B3LYP-D4/C-PCM with 12 explicit outer waters predicts that aqueous [ZnF2(OH)(H2O)]⁻ (tetrahedral, singlet) has an average bond distance r(Zn–F) of 1.950 Å, a mean Zn–O(hydroxo) distance of 1.931 Å, an average zinc–water bond length of 2.031 Å, a number of H-bonds donated by the solute to the outer waters of 3 and a number of solute–outer water hydrogen bonds with the solute as acceptor of 6.